Simulation summary

We ran r2SCAN on VCr$_{4}$Al$_{2}$C$_{3}$ (R$\bar{3}$m) and found that its shear modulus is 114 GPa and its Young's modulus is 274 GPa.
When La$_{2}$CoO$_{3}$F$_{3}$ (C2/c) is calculated with r2SCAN, the net moment is 0.00 μB per atom.
We ran r2SCAN+U on Ca$_{4}$MnO$_{5}$ (P2/m) and found that its net moment is 0.00 μB per atom.
We ran r2SCAN+D4 on Sb$_{2}$OCl$_{8}$ (C2/m) and found that its net moment is 0.00 μB per atom.